Calculated properties

Formula  Method  Adatom–Ta bond length (shortest) at the most stable site [Å]  z_ad − z_top(clean) at the lowest-energy site [Å]  q_Bader at the most stable adsorption site [e]  Adatom local spin magnetic moment, magnitude, by Hirshfeld analysis at the energetically most favourable site [μB]
a single Pt adatom on Ta(110)  r2SCAN+rVV10  2.53  1.84  -1.06  0.00